First-principles data

1. gaseous SbS, name: antimony monosulfide: binary-encounter-Bethe (BEB) theory on Hartree-Fock orbitals with an ωB97M-V threshold (remark: this method missed its lab check) maximum total electron-impact ionization cross section 8.79 Å²